zircon-type HfSiO₄, Cu atom occupying a Hf lattice site (CuHf), total magnetization (μB): 3 for q = 0, 2 for q = -1
functional: DD-r²SCAN + one-dimensional multiphonon theory with HSE06 coupling
remark: the same atoms are lower as another defect; the spin is unsure; the carrier moves to other atoms on the way, and a lower barrier may exist; near or past the s-wave limit, so it only shows fast capture; such values missed their lab check badly, and real capture can be far faster
direct nonradiative multiphonon hole capture cross section at T = 300 K, initial charge state -1: 5.2e-15 cm²

beta-Si₃N₄, O–O defect pair (Oᵢ–Oᵢ), net spin moment: 0 μB for charge 0, 1 μB for charge -1, metastable defect configuration for charge 0
functional: HISS
remark: such values missed their lab check
FWHM at 0 K of the luminescence from electron capture by a centre of charge 0: 0.62 eV

monoclinic ZrO₂, vanadium atom occupying a Zr lattice site, total magnetization (μB): 1 for q = 0, 2 for q = -1
functional: HSE
remark: the host also self-traps holes; such values missed their lab check
emission FWHM at 0 K for hole capture in charge state -1: 0.47 eV

ordered Hf₀.₅Zr₀.₅O₂ (#7), Fe atom occupying a Hf lattice site (FeHf), total magnetization (μB): 5 for q = +1, 6 for q = 0
functional: HISS
remark: the same atoms are lower as another defect; the spin is unsure
total mass-weighted distortion ΔQ (+1/0): 2.82 amu^½ Å
maximum ionic displacement between the +1 and 0 charge states: 0.24 Å

beryllium-doped 3C-SiC (F-43m) with [Be_Si] = 7.6×10²⁰ cm⁻³ (1.56% of that sublattice), periodic doping, neutral charge state, lattice vectors held at pristine r2SCAN values, 3m symmetry at the dopant, SOC off
functional: r²SCAN
remark: the same calculation in HSE06 missed its lab check; another form is close in energy, and other methods may prefer it
theoretical Eg(doped) − Eg(undoped), taken between host-like band edges: -0.011 eV

Ta at the symmetric Σ9 (221)[11̄0] tilt GB in Rh (fcc), on Rh sites, solute coverage 1.15 atoms/nm²
functional: PBEsol + Landauer transport
remark: the same calculation in r2SCAN missed its lab check on pure metals' clean boundaries; may not be converged
solute-induced increase in specific grain boundary resistance: 0.051 fΩ m²
Sharvin-corrected specific resistance: 0.458 fΩ m²
mean probability of electron backscattering at the interface: 50.7 %
Landauer–Büttiker conductance per unit area: 1.107 ×10¹⁵ S/m²

bare Ru(0001), band of the up-and-down vibration of H bonded to three Ru (one mode per cell) at the reacting site after the step RuCp2 → C10H9Ru* + H* (RuCp2 dissociates at a C-H bond of a ring), 1.0 nm² cell
functional: GGA-PBEsol
remark: not checked against measurements; the product may have lower forms
IR intensity per cell with the field normal to the surface: 0.0 km/mol

Al1 N1, B–Be defect pair (BAl–BeAl), most stable geometry for each charge state
functional: DD-r²SCAN
remark: not checked against measurements
Ω_rel at q = 0: -11.0 Å3
formation energy sensitivity to equibiaxial tensile strain in the (001) plane for the defect with charge 0, ∂E_form/∂ε: 205 meV/%
lowest slope of formation energy vs. tensile strain among defect orientations, uniaxial stress along [100], charge 0: 35 meV/%
strain derivative of the defect formation energy for uniaxial stress along [100] (tensile strain positive), charge state 0, maximum over defect orientations: 107 meV/%

bare W(110), C atom (bonded to H and 2 C, and to W of the surface; C-C 1.44 to 1.45 Å, C-surface W 2.52 Å; one of 2 alike) of intact adsorbed benzaldehyde, coverage 0.88 per nm²
functional: r²SCAN ΔSCF on r²SCAN+rVV10 geometries
remark: not checked against measurements
core-level C 1s binding-energy shift (relative to C bonded to H and 2 C in gaseous benzaldehyde, a mean over 2 such atoms, after adding the adsorbate-free surface's work function): -1.08 eV
initial-state part of the C 1s shift (relative to C bonded to H and 2 C in gaseous benzaldehyde, a mean over 2 such atoms, after adding the adsorbate-free surface's work function): 1.75 eV
final-state (screening) part of the C 1s shift (relative to C bonded to H and 2 C in gaseous benzaldehyde, a mean over 2 such atoms, after adding the adsorbate-free surface's work function): -2.83 eV

Mg1 O1, Ga–Sc defect pair (GaMg–ScMg), charge +1, spin 1/2, about C2v symmetry, nucleus: O with 4 Mg at 2.02 to 2.14 Å and 1 Sc at 2.10 Å, 2.36 Å from the atom with the most spin, mean of 2 alike
functional: HSE
remark: this charge is never the stable one
¹⁷O A_iso: -125 MHz
axial component of the ¹⁷O hyperfine tensor, (A∥ − A_iso)/2: -13.2 MHz
CQ(¹⁷O): 0.35 MHz
EFG asymmetry parameter η: 0.62
net spin within the atom's Voronoi cell: 0.095 electrons
integrated s spin density inside the atomic PAW sphere: 0.014 electrons

Sn-segregated Mo(110)/3C-SiC(111) coincidence interface, Si-terminated, most compressed Mo site substituted (one solute per 0.84 nm²), 6:5 commensurate cells, misorientation 19.5°, SiC strains 2.3% and 0.2%
functional: r²SCAN
remark: not checked against measurements; an idealized interface, with no sites tried inside the SiC
dopant or impurity segregation energy, bulk Mo substitutional site as zero (negative if trapped): -0.06 eV

S on Si's site near the interface of pseudomorphic Si0.75Ge0.25 on Si(001), 2.1 Å into the Si from interface 1, at a site bonded to 4 Si, Fermi level at the VBM of Si0.75Ge0.25, against orthorhombic S8 and Si
functional: HISS
remark: one site in one model; not checked against measurements
formation energy, charge state +2: 0.56 eV
formation energy, charge state +1: 0.90 eV
formation energy, charge state 0: 1.92 eV

V interstitial in a-Ti₄₂Si₈N₅₀, starting positions at the largest voids, after relaxation, mean over sites
functional: r²SCAN
remark: not checked against measurements; a learned potential made the glass
E_sol (ref. bulk V): -0.56 eV

gaseous Nb(NEt2), name: (diethylamido)niobium
functional: binary-encounter-Bethe (BEB) theory on G0W0 levels//ωB97X-D3(BJ)
remark: not checked against measurements
kiz (Maxwellian, Te = 2 eV): 3.2e-15 m³/s
kiz (Maxwellian, Te = 3 eV): 1.4e-14 m³/s
kiz (Maxwellian, Te = 5 eV): 5.5e-14 m³/s
kiz (Maxwellian, Te = 10 eV): 2e-13 m³/s

TaAl3 (I4/mmm), D022 structure, in biaxial tension in (110), equal strains in the plane, free along its normal
functional: r²SCAN
relative volume change at 0.8% biaxial strain: 1.4 %
relative volume change at 2% biaxial strain: 3.5 %
relative volume change at 4% biaxial strain: 7.0 %
relative volume change at 6% biaxial strain: 10.7 %
relative volume change at 8% biaxial strain: 14.5 %
relative volume change at 10% biaxial strain: 18.4 %

hydroxylated α-cristobalite SiO₂(101) (single silanols, 4.9 OH/nm²), band of the O-H stretch of OH bonded to Hf and Si (one mode per cell) at the reacting site before the step Hf-O-H* + InMe3 → Hf-O-InMe2* + CH4 (earlier: HfCl4 binds at O-H and loses Cl as HCl, then H2O replaces the grafted group's Cl with OH, releasing HCl (three times)), A_cell = 1.6 nm²
functional: r²SCAN+rVV10
remark: not checked against measurements
IR intensity per cell with the field normal to the surface: 14 km/mol

gaseous SbClBr2, name: dibromochloroantimony
functional: binary-encounter-Bethe (BEB) theory on Hartree-Fock orbitals with an ωB97M-V threshold
remark: this method missed its lab check
maximum total EI cross section: 14.8 Å²

Sb at the Cu(111)/Ru(0001) coincidence interface, 1 solute per 0.72 nm², 13:12 surface unit cell match, twist angle 16.1°, Ru strain -2.7% and -2.7%
functional: GGA-PBEsol
remark: not checked against measurements; an idealized interface, with no sites tried inside the Ru
lowest segregation energy, referenced to a substitutional site in bulk Cu (negative values favour segregation): -0.46 eV

uncoated θ-TaN(0001) whose outermost layer is Ta, ordered monolayer of the carboxylic acid C19H38O2 (R-COOH → RCOO* + ½ H2, R = octadecyl), packing density 5.38 molecules/nm², 2 per supercell
functional: BEEF-vdW on rev-vdW-DF2 geometries
remark: not checked against measurements
bare-substrate work function: 5.25 eV

six-coordinate site of α-AlF₃(011̄2), ligand transfer F* + Al(CH3)3 → CH3* + AlF(CH3)2, which hands CH3 to a top Al atom (originally bonded to 6 F; already with 1 CH3 in place of as many F), A = 1.92 nm² per surface cell
functional: r²SCAN+rVV10
remark: the ligand ends on another atom
zero-point energy correction to the reaction energy, from separated reactants to separated products: 0.03 eV

Ga-Zn-O in the amorphous phase (Ga:Zn at. ratio 1:1), O vacancy holding one H (charge 0; as H on metal; the missing O was bonded to 2 Ga and 1 Zn; nearest metals Ga at 1.8 Å, Ga at 1.8 Å, Ga at 3.5 Å, Zn at 3.6 Å and Zn at 3.6 Å)
functional: r²SCAN
remark: not checked against measurements; a learned potential made the glass; this form is never the stable one in HSE06
standard deviation of the full EPR spectrum due to In, Ga and H hyperfine splittings: 170.2 mT
standard deviation σ of the entire In, Ga and H hyperfine pattern in ESR after removing the nucleus with the largest contribution: 7.6 mT
spin participation number divided by the number of atoms in the cell (N ≈ 160): 0.024

thermal ALD of CuAl2 on Al/Cu-terminated θ-CuAl2(101) from Cu(dmap)2, then Al(CH3)2Cl, then H2, doses: 10 Pa for 2 s then 100 Pa for 10 s then 100 Pa for 10 s, with 5 s purges, dmap: 1-dimethylamino-2-propoxide
functional: a mean-field microkinetic model on RPBE//rev-vdW-DF2 (worse than guessing on published processes)
remark: this model missed its lab check; the precursor already loosens a ligand as it lands; the model has no sink for the precursor's carbon, so any that stays limits growth; saturation is unsure, as dense layers rebuild the surface; self-limited growth, with solid Al2O3 favoured
net number of Al atoms deposited per unit area per cycle at 300 °C: 0.60 atoms/nm²
net number of Cu atoms deposited per unit area per cycle at 300 °C: 0.26 atoms/nm²

(Li, Ga)-codoped w-ZnO with Li on 16.7% and Ga on 16.7% of cation sites, zero pressure, one Zn₃₂Li₈Ga₈O₄₈ SQS, single-domain state
functional: HSE
remark: not checked against measurements
second-order elastic constant C11: 180 GPa
second-order elastic constant C12: 91 GPa
second-order elastic constant C13: 78 GPa
second-order elastic constant C33: 175 GPa
second-order elastic constant C44: 43 GPa

TaN(001)/a-Al₂O₃/TaN(001) stack, O atom (bonded to 3 Al at 1.74 to 1.90 Å; 3.6 Å into the amorphous Al2O3 from the electrode's outer plane) in a stack
functional: LAK ΔSCF on r²SCAN geometries
remark: atoms' shifts narrowly missed their lab check; one small model of the interface; the stack has a lower, rebuilt form; the shift's zero is unsure by a few tenths of an eV
O 1s peak shift toward higher binding energy from the average position in a-Al₂O₃ at 3 to 5.5 Å from the metal surface: -0.43 eV